Simulation summary

At the r2SCAN+rVV10 level, K2VP2S7 (C2/m) shows a valence-band separation Ev1 − Ev2 within the VBM spin channel of 0.18 eV. At the r2SCAN+rVV10 level, U2YRb3Se6 (C2/m, No. 12) shows a valence-band separation Ev1 − Ev2 within the VBM spin channel of 0.00 eV. At the DFT-r2SCAN level, U2LiNaS5 (I4/m, No. 87) shows a valence-band separation Ev1 − Ev2 within the VBM spin channel of 0.09 eV. At the r2SCAN+rVV10 level, Cs2Mn3Te4 (Ibam) shows a valence-band separation Ev1 − Ev2 within the VBM spin channel of 0.01 eV.